1. Cd4S2SeTe in Amm2, #38, neutral S on the Te site, 32-atom cell: HSE06@PBE theoretical maximum bandgap in the neighbourhood of the Fermi energy 1.100 eV, theoretical gap between the highest occupied and lowest unoccupied levels 1.100 eV
2. LaPt3Al2 in P6/mmm, #191, neutral La-site vacancy, 36-atom cell, from the pure elements: r2SCAN+SOC (remark: doubtful: it includes the strain energy of another functional's geometry) formation energy E_f 2.88 eV